First-principles data

formula; space group; case; theory; bulk modulus [GPa]
SnGe2S3; P3m1, #156; -; LDA; 54
Nb3AsP2; Cm, #8; Cm-ordered, unlike-pair fraction 50%; PET-OMAD-S (machine-learned potential); 170